DFT results

formula & symmetry & case & theory & remark & result \\
\hline
GaN (gallium mononitride) & - & $\mathrm{F_{N}}$–$\mathrm{In_{Ga}}$ pair, charge +1, spin 1/2, about Cs symmetry, nucleus: Ga with 4 N at 1.93 to 1.97 Å, 5.52 Å from the atom with the most spin, mean of 2 alike & PBEsol on HSE06 geometries & this charge is never the stable one & ⁶⁹Ga quadrupole coupling constant 8.32 MHz; spin density integrated over the atom's Voronoi cell 0.003 electrons \\
Si(111) surface with H termination & - & reaction GeH3(g) + H* → GeH4(g) (abstraction by a radical) at a surface Si atom, periodic surface cell, 1.15 nm² & r2SCAN+rVV10 & - & ΔZPE‡ (transition state minus adsorbed state) -0.06 eV; ZPE(TS) − ZPE(separated reactants) -0.02 eV; ZPE shift of the initial-state adsorption energy (before reaction) 0.04 eV; ZPE(separated products) − ZPE(separated reactants) 0.05 eV \\
CH$_{3}$CH(CH$_{3}$)OH adsorbed on Ru(0001) precovered with 2.9 tmm per nm² & - & 1.02 nm² cell, tmm: trimethylenemethane & RPBE//rev-vdW-DF2 & the same calculation in rev-vdW-DF2 missed its lab check on clean surfaces; it binds differently on the clean surface & change in adsorption energy relative to the clean surface (positive = weaker binding) 0.13 eV \\
amorphous In-Zn mixed oxide with a molar In-to-Zn ratio of 1:3 & - & O atom (neighbours In at 2.06 Å (which has 6 O), In at 2.07 Å (6 O), In at 2.08 Å (6 O); 3.86 Å from the defect) at an O vacancy holding one H (charge -1; as H on metal; the missing O was bonded to 1 In and 3 Zn; nearest metals Zn at 1.9 Å, Zn at 2.1 Å, Zn at 2.1 Å, In at 2.2 Å and Zn at 3.1 Å) & DFT (r2SCAN) & such values missed their lab check; a learned potential made the glass; it may ionize in a larger cell; metals trap two of the electrons, and in HSE06 such forms are almost never as stable as charge +1 & oxygen-17 quadrupolar coupling C_Q 4.40 MHz; asymmetry η$_{Q}$ of the quadrupole coupling tensor 0.81 \\
(100) surface of molybdenum, initially bare, with 2.5 nitrogen atoms added per square nanometer & - & recoil ejection of N from the surface, PKA: outermost N with 5 N–Mo bonds to the surface, direction: outward normal, cell: 0.79 nm², temperature: 0 K & r2SCAN+rVV10 on r2SCAN geometries & the same calculation in r2SCAN missed its lab check on differences between elements' cohesive energies; r2SCAN probably overstates the slab's magnetism & unrelaxed removal energy of neutral N (all atoms fixed) 7.79 eV \\
an intermediate of the gas-phase ligand exchange Ni(CH3)Cl + Al(CH3)3 → Ni(CH3)2 + Al(CH3)2Cl & - & triplet, with both the old and the new bonds & ωB97X-D3(BJ) & - & N$_{α}$ − N$_{β}$ on the first reactant fragment 1.83 \\
amorphous phase of In-Ga-Zn-O with 2:1:2 cation stoichiometry & - & O atom (bonded to 3 In and 1 Ga; 3.33 Å from the defect) at an O vacancy with one H 2.1 Å away (charge -1; as H on metal; the missing O was bonded to 3 In and 1 Zn; the metals nearest to the vacant site are Zn at 1.7 Å, In at 1.7 Å, In at 2.1 Å, In at 2.6 Å and Zn at 3.6 Å) & HSE06 on r2SCAN geometries & such values missed their lab check; a learned potential made the glass; it may ionize in a larger cell; metals trap two of the electrons, and in HSE06 such forms are almost never as stable as charge +1 & oxygen-17 quadrupolar coupling C_Q -4.76 MHz \\
amorphous Ga-Zn mixed oxide with a molar Ga-to-Zn ratio of 1:1 & - & Ga atom (neighbours O at 1.89, 1.96, 2.10, 2.17 and 2.27 Å; H at 1.63 Å; nearest metal Ga at 2.97 Å; 1.63 Å from the defect) at interstitial H (charge -1; as H on metal; nearest metals Ga at 1.6 Å, Zn at 2.2 Å, Ga at 2.5 Å, Zn at 2.9 Å and Zn at 3.0 Å) & LAK on r2SCAN geometries & such values missed their lab check; a learned potential made the glass; usually not the lowest form at this charge; the sign means little, as η is near 1 & ⁷¹Ga C_Q 34.0 MHz; asymmetry η$_{Q}$ of the quadrupole coupling tensor 0.97 \\
ZnInGaO$_{4}$ (IGZO) & R3m, no. 160 & $\mathrm{Co_{Zn}}$, chemically ordered model, uncharged defect, 3 unpaired e⁻ & DFT-PBEsol & sensitive to a small gap between the defect's levels & Co self-force constant along the softest principal axis 9.7 eV/Å²; middle eigenvalue of the on-site force-constant matrix of Co 11.5 eV/Å²; Co self-force constant along the stiffest principal axis 11.5 eV/Å² \\
the reaction ZrBr4* + H* → ZrBr3* + HBr* on Si-terminated ZrSi2(021) (axes c < a < b) & - & - & RPBE//rev-vdW-DF2 & the path's real top is probably higher; only an estimate, as no saddle converged & E$_{TS}$ − E$_{IS}$, with the reactants adsorbed separately as the initial state 1.75 eV \\
single I atom on the Ir(111) surface bearing 1.9 CH3C5H4 per nm² & - & cell cross-section 1.61 nm^2 & rev-vdW-DF2 & - & nearest-neighbour I_ads–Ir_surf distance 2.76 Å \\
RuSi & Pm-3m & Sc on Si's site, rich limits set by the pure elements or spontaneous vacancies, ignoring other compounds & DFT (r2SCAN) & not checked against measurements & heat of solution of bulk scandium at the Ru-rich limit -1.41 eV; heat of solution of bulk scandium at the Si-rich limit -1.14 eV \\